Within rev-vdW-DF2, O-precovered Ru(0001) (11.8 O per nm²) with adsorbed CH₂ (1.02 nm² cell) is found to have a shortest adsorbate-to-substrate C–Ru bond distance of 2.06 Å and a largest C-H bond length inside the adsorbate of 1.12 Å.
CCHCHCHCC adsorbed on Al/Ru-terminated RuAl(110) was studied in rev-vdW-DF2, where its shortest adsorbate-to-substrate C–Ru bond distance equals 1.88 Å, its shortest adsorbate-to-substrate C–Al bond distance equals 2.32 Å, its r_max(C–C), adsorbate-internal bonds equals 1.40 Å and its C–H bond length in the adsorbate equals 1.09 Å.